- GaHfTiZn (100) (I-4m2), t$_{film}$ = 8.2 Å: LDA D(E) averaged from about 0.2 eV below to about 0.2 eV above E$_F$ 1.079 states/eV per atom
- IrNi$_5$ (010) (Amm2), t$_{film}$ = 6.4 Å: r2SCAN D(E) averaged from about 0.2 eV below to about 0.2 eV above E$_F$ 1.005 states/eV per atom, spin polarization around the Fermi energy -64.79 %, highest spin moment of any atom 0.963 Bohr magnetons
- Ir$_8$Pd (I4/mmm): PBEsol D(E) averaged from about 0.2 eV below to about 0.2 eV above E$_F$ 1.034 states/eV per atom
- Pt2B (Fddd), (010) surface, 10.7 Å film: r2SCAN+SOC D(E) averaged from about 0.2 eV below to about 0.2 eV above E$_F$ 0.347 states/eV per atom